Formula  Space group  Functional  Result  expt.
sodium sulfide (Na2S)  P6_3/mmc  HSE06+D3  formation energy per atom -1.07 eV/atom  Na2S (Fm-3m): formation enthalpy -364.8 kJ/mol (298 K)
NiSi3P4  Pmn2_1  r²SCAN with the gap of HSE06, with independent particles  k_film(365 nm) 2.51; film refractive index at 365 nm 3.75  -